Computed values

Task: estimate the DD-r²SCAN result for the (N_C + O_C) complex in 4H-SiC (C(h)–C(h) pair, M = 1 μB (q = +2), M = 0 μB (q = +1), metastable at q = +1) (remark: the pair isn't bound at some charges; such values missed their lab check).
Answer: reorganization energy in charge state +2, from the optimized geometry of charge state +1 1.17 eV, S (q = +2, from the q = +1 geometry) 28, effective phonon energy ħΩ in charge state +2, along the +2/+1 configuration coordinate 39 meV, reorganization energy in charge state +1, from the optimized geometry of charge state +2 0.65 eV, S (q = +1, from the q = +2 geometry) 16 and effective phonon energy ħΩ in charge state +1, along the +2/+1 configuration coordinate 36 meV

Task: estimate the DD-r²SCAN result for the (Ga_Si + Zr_Si) complex in alpha-quartz SiO2 (μ_tot(q = +1) = 2 μB, μ_tot(q = 0) = 1 μB, q = 0 in a metastable atomic configuration) (remark: it has rearranged away from the named sites; the same atoms are lower as another defect; such values missed their lab check).
Answer: reorganization energy in charge state +1, from the optimized geometry of charge state 0 1.96 eV and reorganization energy in charge state 0, from the optimized geometry of charge state +1 2.74 eV

Q: What does DFT-HSE06 give for Co on Ga's site in beta-Ga2O3 (C2/m) (on the Ga site with 6 O neighbours at a mean 2.00 Å, net spin 2 μB at charge 0 and 3 μB at charge -1, in a metastable form at charge 0) (remark: a lower electronic state was found; such values missed their lab check)?
A: The reorganization energy in charge state 0, from the optimized geometry of charge state -1 is 1.15 eV, the S (q = 0, from the q = -1 geometry) is 21, the effective phonon energy ħΩ in charge state 0, along the 0/-1 configuration coordinate is 49 meV, the reorganization energy in charge state -1, from the optimized geometry of charge state 0 is 1.23 eV, the S (q = -1, from the q = 0 geometry) is 25 and the effective phonon energy ħΩ in charge state -1, along the 0/-1 configuration coordinate is 44 meV.

Q: What does HISS give for Zn on Ge's site in rutile GeO2 (P42/mnm) (net spin 3 μB at charge +1 and 2 μB at charge 0) (remark: such values missed their lab check)?
A: The reorganization energy in charge state +1, from the optimized geometry of charge state 0 is 0.73 eV, the S (q = +1, from the q = 0 geometry) is 11, the effective phonon energy ħΩ in charge state +1, along the +1/0 configuration coordinate is 52 meV, the reorganization energy in charge state 0, from the optimized geometry of charge state +1 is 0.81 eV, the S (q = 0, from the q = +1 geometry) is 12 and the effective phonon energy ħΩ in charge state 0, along the +1/0 configuration coordinate is 57 meV.